Calculated properties

TaNbCo6 (P4/mmm), W substituting for Ta, 1 in 4 | DFT-PBE | mean density of states in a window of roughly ±0.4 eV centred on E_F: 1.050 states/eV per atom
tetragonal InN₄Sc₂Y (I4̄m2), Si-on-N substitution (next to 2 In, 3 Sc and 1 Y), sublattice concentration 1/16 | DFT-r2SCAN | calculated occupied-unoccupied gap: 0.000 eV